Computed values

PBE gives an atomically thin sheet of ordered W0.5Mo0.5O3 in Pmn2_1 (2 monolayers) a computed min. direct gap of 2.143 eV.

PET-MAD-S 1.6 (machine-learned potential) gives Sn substituting for Ti in Ti in Fm-3m (1 in 27) a substitution energy of -1.49 eV.

PBE gives Si4GeC3 in P3m1 a density ρ of 3.374 g cm⁻³, an average nearest-neighbor distance of 1.959 Å, a cell parameter a of 3.048 Å, a unit-cell edge length c of 13.52 Å, a mean nearest-neighbour (NN) distance of carbon for a coordination number of 4 of 1.882 Å and a mean nearest-neighbour (NN) distance of germanium for a coordination number of 4 of 2.916 Å.

r2SCAN predicts that ScGa3Al2N6 in Cm has a cell parameter a of 11.70 Å, a b-axis lattice constant of 3.212 Å and a unit-cell edge length c of 7.620 Å.